Mg₂RhCuO₆ (#146), uniaxial strain ∥ [112̄0]: +1%
functional: r2SCAN
lattice constant a: 5.056 Å
lattice constant c: 13.40 Å
density: 5.189 g/cm³
mean distance to the nearest neighbour: 1.950 Å
shortest distance from Rh to its first shell of neighbours: 1.927 Å
longest distance from Rh to its first shell of neighbours: 2.014 Å

ScMn₃Pd₁₂ (#123)
functional: rMS-RPBEl
density of states within about 0.4 eV of the Fermi level: 0.781 states/eV per atom
spin polarisation near the Fermi level: -4.19 %
largest spin moment on one atom: 4.043 μB